First-principles data

According to rev-vdW-DF2, a 3-layer stack of H-MoTe2 in AbA CaC AbA stacking (sites lettered from the bottom, anions in capitals, doped by two symmetric gates, carriers at 300 K, atoms held fixed) (remark: not checked against measurements; rough if the carriers fill a light pocket) has a Fermi level minus the valence band maximum with 3×10¹³ holes per cm² of 12 meV, a Fermi level minus the valence band maximum with 1×10¹³ holes per cm² of 36 meV, a Fermi level minus the valence band maximum with 0.3×10¹³ holes per cm² of 66 meV, a Fermi level minus the conduction band minimum with 0.3×10¹³ electrons per cm² of -77 meV, a Fermi level minus the conduction band minimum with 1×10¹³ electrons per cm² of -44 meV and a Fermi level minus the conduction band minimum with 3×10¹³ electrons per cm² of -9 meV. At the DFT-LDA level, an antiparallel bilayer of SnSe2 in AbC AcB stacking (sites lettered from the bottom, anions in capitals, doped by two symmetric gates, carriers at 300 K, atoms held fixed) (remark: not checked against measurements; rough if the carriers fill a light pocket) shows a Fermi level minus the valence band maximum with 3×10¹³ holes per cm² of 0 meV, a Fermi level minus the valence band maximum with 1×10¹³ holes per cm² of 36 meV, a Fermi level minus the valence band maximum with 0.3×10¹³ holes per cm² of 70 meV, a Fermi level minus the conduction band minimum with 0.3×10¹³ electrons per cm² of -36 meV, a Fermi level minus the conduction band minimum with 1×10¹³ electrons per cm² of 5 meV and a Fermi level minus the conduction band minimum with 3×10¹³ electrons per cm² of 67 meV. At the DFT-LDA level, an AbbA BccB-stacked parallel InSe bilayer (sites lettered from the bottom, anions in capitals, doped by two symmetric gates, carriers at 300 K, atoms held fixed) (remark: not checked against measurements; rough if the carriers fill a light pocket) shows a Fermi level minus the valence band maximum with 3×10¹³ holes per cm² of 22 meV, a Fermi level minus the valence band maximum with 1×10¹³ holes per cm² of 55 meV, a Fermi level minus the valence band maximum with 0.3×10¹³ holes per cm² of 88 meV, a Fermi level minus the conduction band minimum with 0.3×10¹³ electrons per cm² of 64 meV, a Fermi level minus the conduction band minimum with 1×10¹³ electrons per cm² of 145 meV and a Fermi level minus the conduction band minimum with 3×10¹³ electrons per cm² of 406 meV. At the rev-vdW-DF2 level, a pair of In₂S₃ monolayers isostructural with α-In₂Se₃ and stacked fourfold side to fourfold side as AcBbA (lower) and BcCaB (upper) (sites lettered from the bottom, anions in capitals, doped by two symmetric gates, carriers at 300 K, atoms held fixed) (remark: not checked against measurements; rough if the carriers fill a light pocket) shows a Fermi level minus the valence band maximum with 3×10¹³ holes per cm² of 41 meV, a Fermi level minus the valence band maximum with 1×10¹³ holes per cm² of 70 meV, a Fermi level minus the valence band maximum with 0.3×10¹³ holes per cm² of 101 meV, a Fermi level minus the conduction band minimum with 0.3×10¹³ electrons per cm² of 31 meV, a Fermi level minus the conduction band minimum with 1×10¹³ electrons per cm² of 98 meV and a Fermi level minus the conduction band minimum with 3×10¹³ electrons per cm² of 295 meV. According to rev-vdW-DF2, a 3-layer stack of BN in Ab Bc Ab stacking (sites lettered from the bottom, anions in capitals, doped by two symmetric gates, carriers at 300 K, atoms held fixed) (remark: not checked against measurements; rough if the carriers fill a light pocket) has a Fermi level minus the valence band maximum with 3×10¹³ holes per cm² of -7 meV, a Fermi level minus the valence band maximum with 1×10¹³ holes per cm² of 29 meV and a Fermi level minus the valence band maximum with 0.3×10¹³ holes per cm² of 63 meV. According to rev-vdW-DF2, 2L ZrSe₂ with antiparallel AbC-AcB stacking order (sites lettered from the bottom, anions in capitals, doped by two symmetric gates, carriers at 300 K, atoms held fixed) (remark: not checked against measurements; rough if the carriers fill a light pocket) has a Fermi level minus the valence band maximum with 3×10¹³ holes per cm² of -129 meV, a Fermi level minus the valence band maximum with 1×10¹³ holes per cm² of -49 meV, a Fermi level minus the valence band maximum with 0.3×10¹³ holes per cm² of 9 meV, a Fermi level minus the conduction band minimum with 0.3×10¹³ electrons per cm² of -53 meV, a Fermi level minus the conduction band minimum with 1×10¹³ electrons per cm² of -22 meV and a Fermi level minus the conduction band minimum with 3×10¹³ electrons per cm² of 11 meV. According to rev-vdW-DF2 with spin-orbit coupling, a 4-layer stack of WSe2 in AbA BcB CaC AbA stacking (sites lettered from the bottom, anions in capitals, doped by two symmetric gates, carriers at 300 K, atoms held fixed) (remark: not checked against measurements; rough if the carriers fill a light pocket) has a Fermi level minus the valence band maximum with 3×10¹³ holes per cm² of -58 meV, a Fermi level minus the valence band maximum with 1×10¹³ holes per cm² of -10 meV, a Fermi level minus the valence band maximum with 0.3×10¹³ holes per cm² of 25 meV, a Fermi level minus the conduction band minimum with 0.3×10¹³ electrons per cm² of -44 meV, a Fermi level minus the conduction band minimum with 1×10¹³ electrons per cm² of -7 meV and a Fermi level minus the conduction band minimum with 3×10¹³ electrons per cm² of 38 meV. According to rev-vdW-DF2, a parallel bilayer of WSi2N4 in AbBcBbA BcCaCcB stacking (sites lettered from the bottom, anions in capitals, doped by two symmetric gates, carriers at 300 K, atoms held fixed) (remark: not checked against measurements; rough if the carriers fill a light pocket) has a Fermi level minus the valence band maximum with 3×10¹³ holes per cm² of -57 meV, a Fermi level minus the valence band maximum with 1×10¹³ holes per cm² of -6 meV, a Fermi level minus the valence band maximum with 0.3×10¹³ holes per cm² of 34 meV, a Fermi level minus the conduction band minimum with 0.3×10¹³ electrons per cm² of -19 meV, a Fermi level minus the conduction band minimum with 1×10¹³ electrons per cm² of 17 meV and a Fermi level minus the conduction band minimum with 3×10¹³ electrons per cm² of 56 meV. According to rev-vdW-DF2 with spin-orbit coupling, a 3-layer stack of WS2 in AbA BcB AbA stacking (sites lettered from the bottom, anions in capitals, doped by two symmetric gates, carriers at 300 K, atoms held fixed) (remark: not checked against measurements; rough if the carriers fill a light pocket) has a Fermi level minus the valence band maximum with 3×10¹³ holes per cm² of -92 meV, a Fermi level minus the valence band maximum with 1×10¹³ holes per cm² of -20 meV, a Fermi level minus the valence band maximum with 0.3×10¹³ holes per cm² of 23 meV, a Fermi level minus the conduction band minimum with 0.3×10¹³ electrons per cm² of -51 meV, a Fermi level minus the conduction band minimum with 1×10¹³ electrons per cm² of -16 meV and a Fermi level minus the conduction band minimum with 3×10¹³ electrons per cm² of 27 meV. At the rev-vdW-DF2 level, double-layer WSSe with AbA BcB stacking order and Se-terminated outer surfaces (planes Se, W, S, S, W, Se) (sites lettered from the bottom, anions in capitals, doped by two symmetric gates, carriers at 300 K, atoms held fixed) (remark: not checked against measurements; rough if the carriers fill a light pocket) shows a Fermi level minus the valence band maximum with 3×10¹³ holes per cm² of -89 meV, a Fermi level minus the valence band maximum with 1×10¹³ holes per cm² of -19 meV, a Fermi level minus the valence band maximum with 0.3×10¹³ holes per cm² of 23 meV, a Fermi level minus the conduction band minimum with 0.3×10¹³ electrons per cm² of -80 meV, a Fermi level minus the conduction band minimum with 1×10¹³ electrons per cm² of -47 meV and a Fermi level minus the conduction band minimum with 3×10¹³ electrons per cm² of -13 meV. At the DFT-LDA level, double-layer MoSSe with AbA BcB stacking order and S-terminated outer surfaces (planes S, Mo, Se, Se, Mo, S) (sites lettered from the bottom, anions in capitals, doped by two symmetric gates, carriers at 300 K, atoms held fixed) (remark: not checked against measurements; rough if the carriers fill a light pocket) shows a Fermi level minus the valence band maximum with 3×10¹³ holes per cm² of -43 meV, a Fermi level minus the valence band maximum with 1×10¹³ holes per cm² of 6 meV, a Fermi level minus the valence band maximum with 0.3×10¹³ holes per cm² of 43 meV, a Fermi level minus the conduction band minimum with 0.3×10¹³ electrons per cm² of -70 meV, a Fermi level minus the conduction band minimum with 1×10¹³ electrons per cm² of -36 meV and a Fermi level minus the conduction band minimum with 3×10¹³ electrons per cm² of -2 meV. At the r2SCAN+rVV10 level, a 3-layer stack of MoSe2 in AbA BcB CaC stacking (sites lettered from the bottom, anions in capitals, doped by two symmetric gates, carriers at 300 K, atoms held fixed) (remark: not checked against measurements; rough if the carriers fill a light pocket) shows a Fermi level minus the valence band maximum with 3×10¹³ holes per cm² of -66 meV, a Fermi level minus the valence band maximum with 1×10¹³ holes per cm² of -8 meV, a Fermi level minus the valence band maximum with 0.3×10¹³ holes per cm² of 32 meV, a Fermi level minus the conduction band minimum with 0.3×10¹³ electrons per cm² of -73 meV, a Fermi level minus the conduction band minimum with 1×10¹³ electrons per cm² of -41 meV and a Fermi level minus the conduction band minimum with 3×10¹³ electrons per cm² of -9 meV.